DFT (r2SCAN) gives Ni₅SiAs (space group P4/mmm, tetragonal) (uniaxially strained by +1% along [001]) a volume per atom of 11.6 Å³ per atom.
r2SCAN+rVV10 gives the V-Mn-Fe-Ru compound V₂MnFeRu₄ (space group I4/mmm, tetragonal) a volume per atom of 13.2 Å³ per atom.
SOGGA predicts that the Cd-Zr-Zn-Sn compound CdZrZnSn (space group Pmmm, orthorhombic) has a volume per atom of 19.1 Å³ per atom.
PET-MAD-S 1.6 (machine-learned potential) gives K₂SnHfSe₄ (potassium tin hafnium selenide) (space group P2/m, monoclinic) a volume per atom of 28.1 Å³ per atom.
SevenNet-0 (machine-learned potential) predicts that the Nb-Ni-In compound NbNi₂In (space group P4/mmm, tetragonal) has a volume per atom of 15.3 Å³ per atom.
rMS-RPBEl gives PdTl2Br6 (space group Fm-3m) a volume per atom of 35.2 Å³ per atom.
hybrid DFT (HSE06) gives AlSc2In3N6 (space group P3m1) a volume per atom of 11.4 Å³ per atom.
BEEF-vdW predicts that GaGeTe (space group C2/m) (+2.25% uniaxial strain along [100]) has a volume per atom of 30.6 Å³ per atom.
MACE-MPA-0 (machine-learned potential) predicts that NaScPb₂O₆ (sodium scandium lead oxide) (space group R3, rhombohedral) ((101̄0) biaxial strain, ε = +1%) has a volume per atom of 14.1 Å³ per atom.
r2SCAN+D3(BJ) gives RbK₃Zn₂Se₄ (rubidium potassium zinc selenide) (space group Cm, monoclinic) a volume per atom of 29.3 Å³ per atom.
DFT (PBEsol) predicts that Ta₂TiVC₄ (tantalum titanium vanadium carbide) (space group Pmm2, orthorhombic) has a volume per atom of 10.6 Å³ per atom.
DFT (PBEsol) predicts that the Ta-Ni-Pd-Al compound Ta₂NiPdAl₂ (space group C2/m, monoclinic) has a volume per atom of 14.5 Å³ per atom.